HSE06-D3(BJ)//r2SCAN+rVV10 gives the etch step CCl4(g) → CCl3 (near the surface, with no covalent bond to it) + Cl (on 1 Ga) (CCl4 breaking its C-Cl bond) on clean (110) surface of GaP (in-plane supercell area: 1.25 nm2) (remark: not checked against measurements) a ΔE‡ relative to the adsorbed state of 0.74 eV, a transition-state energy vs. reactants at infinite separation of 0.17 eV, a reverse reaction barrier of 0.43 eV and a largest cumulative energy rise between any state and a later one on the reaction pathway of 0.74 eV. PBEsol on rescaled r2SCAN geometries gives a freestanding 0.67-nm-thick (100)-oriented thin film of niobium monophosphide (space group I41md) (thickness: 4 atomic layers, top-side adsorbate: ordered Cl at 2.6 atoms/nm², temperature: 300 K, transport direction: [010]) (remark: not checked against measurements) a ballistic Landauer conductance per width of 3.50 G₀/nm, a specific ballistic conductance G_b/A of 0.408 ×10¹⁵ S/m², a per-area ballistic conductance ratio (G/A)/(G/A)_bulk of 6.33, a σ/σ_bulk in the constant relaxation time approximation with τ = τ_bulk of 3.25 and a fraction of the adsorbate-free film's ballistic conductance along the same lattice direction of 0.840. optB86b-vdW on r2SCAN geometries gives Zn_N in niobium subnitride (space group P-31m) (most stable of the symmetry-inequivalent sites) (remark: not checked against measurements) a dissolution energy of Zn with bulk Zn and N2 as reference states of 6.49 eV. LAK ΔSCF on r2SCAN geometries gives an O atom (neighbours Ga at 1.81 Å (which has 4 O), Ga at 1.82 Å (4 O), Zn at 2.10 Å (4 O); 2.58 Å from the defect) at interstitial H (charge -1; as H on metal; nearest metals Zn at 1.7 Å, Zn at 1.7 Å, Ga at 3.1 Å, Ga at 3.2 Å and Ga at 3.4 Å) in non-crystalline Ga-Zn oxide of metal composition Ga:Zn = 1:1 (remark: not checked against measurements; a learned potential made the glass; usually not the lowest form at this charge; without the cell's charged background, about 0.2 eV higher per unit of positive charge) an O 1s core-level binding energy shift relative to the O average in the defect-free film of -0.27 eV. PBEsol ΔSCF on r2SCAN+rVV10 geometries predicts that an N atom (in C6H14N; bonded to 2 C, and to 2 Zn of the surface) of the adsorbed product of the step SiH3* → SiH2* + H* (earlier: SiH3(NiPr2) dissociates at its bond to NiPr2) on bare w-ZnO(10-10) (surface coverage 0.75 nm⁻²) (remark: its lab check passed, but had no case like this; the product may have lower forms) has a N 1s BE (vs. E_vac of the adsorbate-free surface, one-point calibration to experiment) of 402.84 eV. HSE06 gives Al on Hf's site next to N on O's site in HfO2 (space group Pca21) (charge +3, spin 1/2, on the O site with 3 Hf at a mean 2.10 Å, about C1 symmetry, nucleus: N with 2 O at 1.32 to 1.35 Å and 1 Al at 1.95 Å, part of the defect and with the most spin) (remark: the electron may be partly the host's own) a site-projected net spin of p character (PAW sphere) of 0.415 electrons. r2SCAN predicts that B_i in gold (space group Fm-3m) (ground-state configuration, B adjacent to 6 Au) (remark: rough, from a coarse k-mesh) has a defect relaxation volume of 8.9 Å^3. rev-vdW-DF2 gives Ru(Me-amd)2(CO)2 adsorbed on Ru(0001) precovered with 7.5 O per nm² (1.59 nm² cell, Me-amd: N,N'-dimethylacetamidinate) a net atoms-in-molecules (AIM) charge of the adsorbate of -0.40 e, a change in surface work function after adsorption of -1.36 eV and an upper end of the adsorbate's harmonic vibrational spectrum of 3105 cm⁻¹. HSE06 on r2SCAN geometries gives a Zn atom (bonded to 4 O; 3.33 Å from the defect) at an O vacancy holding one H (charge +1; as H on metal; the missing O was bonded to 3 Ga; nearest metals Ga at 1.8 Å, Ga at 1.9 Å, Ga at 2.9 Å, Ga at 3.5 Å and Zn at 3.5 Å) in non-crystalline Ga-Zn oxide of metal composition Ga:Zn = 2:1 (remark: such values missed their lab check; a learned potential made the glass) a ⁶⁷Zn C_Q of 23.7 MHz. HSE06 gives the Zn_Al-Ca_Al complex in 2H-aluminium nitride (charge +1, spin 3/2, about Cs symmetry, nucleus: Al with 4 N at 1.86 to 1.89 Å, 3.97 Å from the atom with the most spin, mean of 2 alike) (remark: a state with opposed spins is lower; the ground state is unsure; the isotropic part lacks core polarization) a ²⁷Al principal hyperfine constant A_ii (smallest in magnitude) of -7.84 MHz, a ²⁷Al principal hyperfine constant A_ii (middle in magnitude) of -8.51 MHz and a ²⁷Al principal hyperfine constant A_ii (largest in magnitude) of -8.73 MHz. r2SCAN predicts that a Zn atom (bonded to 4 O; 2.83 Å from the defect) at interstitial H (charge -1; as a hydroxyl; nearest metals In at 2.4 Å, In at 2.5 Å, Zn at 2.6 Å, Zn at 2.8 Å and In at 3.0 Å) in non-crystalline In-Zn oxide of metal composition In:Zn = 1:3 (remark: such values missed their lab check; a learned potential made the glass; it may ionize in a larger cell; metals trap two of the electrons, and in HSE06 such forms are almost never as stable as charge +1) has a ⁶⁷Zn C_Q of 28.3 MHz and a quadrupole asymmetry parameter η of 0.51. r2SCAN+rVV10 predicts that a vacuum-separated Hf0.5Zr0.5O2 (100) slab containing 6 cation planes and constructed from the antipolar orthorhombic structure (space group Pbca) (10.0 x 5.2 x 5.1 Å reference cell for hkl, interleaved Hf and Zr planes, top and bottom surfaces each with 2 HCl adsorbed per 27 Å² cell) (remark: not checked against measurements) has an avg. bond length (cation layer no. 1 from the surface, top/bottom avg.) of 2.216 angstrom, an avg. bond length (cation layer no. 2 from the surface, top/bottom avg.) of 2.140 angstrom and an avg. bond length (cation layer no. 3 from the surface, top/bottom avg.) of 2.141 angstrom.